Within PBEsol+DMFT, a (110)-oriented surface of NbIr4Al5 (space group P4/mmm) (d_slab = 4.2 Å) is found to have a largest lasting moment of a d shell in the paramagnet of 0.083 μB, a largest instantaneous moment of a d shell of 1.762 μB and a mass enhancement of the quasiparticles of 1.023. Within DFT (PBEsol), a 2D form of TiMo2S5Se (remark: doubtful) is found to have an electron affinity of 5.87 eV. Within HISS, a (100)-oriented surface of ZrIrP (space group Pnma) (d_slab = 13.0 Å) is found to have a calculated band gap of 0.00 eV. Within rVV10, Gd incorporated on the Hf sublattice (Gd_Hf) (10-fold site) in Hf3Te2 (space group I4/mmm) (1 of 15 replaced) is found to have a lattice constant a of 3.738 Å, a lattice constant c of 18.59 Å, a mean distance from the doped site to its 10 nearest neighbours of 3.181 Å and a change in volume per atom of 1.331 %.